cubic NaYbF3 in Pm-3m, no. 221; HLE17 (remark: 4f levels left out); theoretical smallest valence-to-conduction band gap at the same k-point 7.281 eV
triclinic C6H2B2Cl2Se4 in P-1, no. 2; rVV10; E_form -0.11 eV atom⁻¹
trigonal SiBi4Se7 in P-3m1, no. 164; LDA; average volume per atom 25.7 Å3/atom
tetragonal V5Se2 in I4/mmm, no. 139; rVV10 (remark: without LO-TO splitting); maximum zone-center phonon frequency (no LO-TO splitting) 311 cm^-1